[scattering in proportion to the density of states in r²SCAN with spin-orbit coupling] ordered PtSe₀.₅S₀.₅ (P4̄m2), temperature: 300, doping: 20: Seebeck coefficient at 300 K and an electron concentration of 10²⁰ cm⁻³ with a scattering rate proportional to the density of states = -90 uV/K, Seebeck coefficient α at 300 K for 10²⁰ cm⁻³ hole doping with relaxation time τ ∝ 1/DOS = 64 uV/K
[scattering in proportion to the density of states in r²SCAN] K₂RhInH₆ (Fm3̄m), temperature: 300, doping: 20: Seebeck coefficient at 300 K and an electron concentration of 10²⁰ cm⁻³ with a scattering rate proportional to the density of states = -240 uV/K, Seebeck coefficient α at 300 K for 10²⁰ cm⁻³ hole doping with relaxation time τ ∝ 1/DOS = 11 uV/K
[scattering in proportion to the density of states in r²SCAN with spin-orbit coupling] GaGe₂Te (R3m), temperature: 300, doping: 20: Seebeck coefficient at 300 K and an electron concentration of 10²⁰ cm⁻³ with a scattering rate proportional to the density of states = 22 uV/K, Seebeck coefficient α at 300 K for 10²⁰ cm⁻³ hole doping with relaxation time τ ∝ 1/DOS = 16 uV/K
[scattering in proportion to the density of states in r²SCAN with spin-orbit coupling] Hg3TeS2 (Imm2), temperature: 300, doping: 20: Seebeck coefficient at 300 K and an electron concentration of 10²⁰ cm⁻³ with a scattering rate proportional to the density of states = -3 uV/K, Seebeck coefficient α at 300 K for 10²⁰ cm⁻³ hole doping with relaxation time τ ∝ 1/DOS = 41 uV/K
[scattering in proportion to the density of states in PBE with spin-orbit coupling] Hf2BrCl (R3m), temperature: 300, doping: 20: Seebeck coefficient at 300 K and an electron concentration of 10²⁰ cm⁻³ with a scattering rate proportional to the density of states = 37 uV/K, Seebeck coefficient α at 300 K for 10²⁰ cm⁻³ hole doping with relaxation time τ ∝ 1/DOS = 98 uV/K